DFT results

compound  space group  method  result
Au4ZnGe2  P4/mmm  optB88-vdW  N(E) within ~0.2 eV of EF 0.220 states/eV per atom
hexagonal cobalt(II) telluride  P63/mmc  r²SCAN+rVV10  N(E) within ~0.2 eV of EF 0.661 states/eV per atom; mean Fermi speed 3.811 10⁵ m/s